First-principles data

Task: estimate the PBEsol result for rhombohedral Ba2CoGa (R3m) (+0.5% axial strain in the [11-20] direction).
Answer: calculated Eg 0.0 eV

Task: estimate the PBEsol result for orthorhombic Ti3TaNb2W3Al3 (Cmm2).
Answer: density of states within about 0.4 eV of the Fermi energy 0.573 states/eV per atom, Hill shear modulus 73.33 GPa, Young's modulus (Voigt–Reuss–Hill average) 192.6 GPa, frequency of the highest optical mode at Γ in the computed cell 331.5 cm^-1, excess enthalpy over a mechanical mixture of P4mm TiNbWAl and P4mm TiTaWAl 0.325 meV atom⁻¹ and Poisson's ratio (Hill) 0.313

Q: What does r2SCAN give for rhombohedral Mg2Cd3SeTe4 (R3m) (biaxially strained by +2.4% in the (10-10) plane, cell otherwise fixed)?
A: The lowest optical-branch frequency at the BZ center (negative for an imaginary mode) is 23.61 cm^-1.

Task: estimate the DD-RSH-CAM result for tetragonal CuMgZnAlTe4 (I-4).
Answer: calculated Eg 2.7 eV

Task: estimate the PET-OMat-S (machine-learned potential) result for Ga4Al2As5Sb (P3m1).
Answer: Hill shear modulus 33.57 GPa, Young's modulus (Voigt–Reuss–Hill average) 84.11 GPa, elastic stiffness constant C11 103.5 GPa, elastic stiffness constant C12 37.72 GPa, elastic stiffness constant C13 25.94 GPa and elastic stiffness constant C33 125.0 GPa

Task: estimate the TASK result for orthorhombic Sr2CdBi2 (Cmc2_1).
Answer: harmonic average of the effective mass of holes over crystal directions 0.332 m₀

Task: estimate the PBEsol result for rhombohedral BeZn4SSe4 (R3m).
Answer: ΔHf -0.7 eV per atom

Q: What does PBEsol+DMFT give for Ta2CrMn2Fe (C2/m)?
A: The calculated Eg is 0.0 eV.

Task: estimate the SevenNet-0 (machine-learned potential) result for SnSi5C4Ge2 (P3m1) (remark: without LO-TO splitting).
Answer: maximum zone-center phonon frequency (no LO-TO splitting) 821 cm^-1

Task: estimate the r2SCAN+D3(BJ)-ATM result for alpha-gallium(III) oxide (R-3c).
Answer: total energy with respect to the C2/m structure 11.79 meV atom⁻¹

Q: What does PBEsol give for orthorhombic copper germanium selenide (under biaxial strain of +0.5% in the (001) plane) (remark: without LO-TO splitting)?
A: The maximum zone-center phonon frequency (no LO-TO splitting) is 261 cm^-1.

Q: What does TPSS give for hexagonal TaNbCN (P-6m2)?
A: The ΔHf is -0.8 eV per atom.

Task: estimate the r2SCAN result for CoPt3 (Pm-3m) (+1.2% shear strain between [110] and [001]).
Answer: calculated Eg 0.0 eV

Q: What does optB88-vdW give for monoclinic TaNbAsSb (Pc)?
A: The ΔHf is -0.2 eV per atom.

Task: estimate the AM05 result for trigonal HgZn3Se3Te (P3m1) (remark: doubtful: it includes the strain energy of another functional's geometry).
Answer: ΔHf -0.5 eV per atom

Q: What does r2SCAN give for pseudowollastonite-type strontium metasilicate (under biaxial strain of +0.8% in the (100) plane) (remark: without LO-TO splitting)?
A: The maximum zone-center phonon frequency (no LO-TO splitting) is 1142 cm^-1.

Task: estimate the MACE-MPA-0 (machine-learned potential) result for AgSn (P4/nmm).
Answer: ΔHf 0.0 eV per atom

Q: What does HSE12s give for orthorhombic Pb2SnS3 (Immm) (under biaxial strain of +1% in the (010) plane)?
A: The calculated smallest valence-to-conduction band gap at the same k-point is 0.339 eV, the elastic strain energy is 2.381 meV atom⁻¹ and the mean in-plane stress σ∥ (positive = tensile) is 1.435 GPa.

Task: estimate the HSE06 result for rhombohedral FrBiBr6 (R-3).
Answer: calculated Eg 1.2 eV

Task: estimate the PBEsol on HSE06 bands with spin–orbit coupling result for rhombohedral IGZO (R3m) (under biaxial strain of -2% in the (0001) plane).
Answer: electron mobility averaged over all directions at room temperature 331.9 cm²/Vs, average electron mobility in the strained plane at room temperature 344.3 cm²/Vs and out-of-plane electron mobility at room temperature under in-plane strain 307.1 cm²/Vs
Experimentally, InGaZnO4 (amorphous) has an electron mobility of 10 cm²/(V s) (Hall mobility, low-quality film (low laser fluence), annealed at 400 C).

Task: estimate the r2SCAN result for triclinic Ta3NbN4O4 (P1).
Answer: average volume per atom 11 Å3/atom

Q: What does HSE06 give for monoclinic Be2Sn2P3As (C2)?
A: The calculated Eg is 1.5 eV.

Task: estimate the HSE06 result for tetragonal MgAg2GeSe4 (I-42m).
Answer: calculated smallest valence-to-conduction band gap at the same k-point 1.189 eV

Q: What does PET-OMat-S (machine-learned potential) give for orthorhombic TiTaPtAl5 (Pmm2)?
A: The ΔHf is -0.5 eV per atom.